First-principles data

r²SCAN predicts that GeSi$_2$ in I4$_1$/amd, #141 has an average volume per atom of 20.9 Å³/atom.

r²SCAN predicts that Zr5In in P-62m has a length of lattice vector a of 5.548 Å and a unit cell dimension c of 5.183 Å.

GGA-PBEsol gives the (110) surface of CrFeSb4 in P2/m (5.5 Å film) a density of states within about 0.2 eV of the Fermi energy of 0.496 states/eV per atom, a spin polarization near E$_F$ of 1.62 % and a largest local magnetic moment (spin contribution) of 1.640 μ_B.

r²SCAN gives Ti$_3$MoC$_3$N in R3m, #160 a length of lattice vector a of 3.043 Å and a unit cell dimension c of 29.91 Å.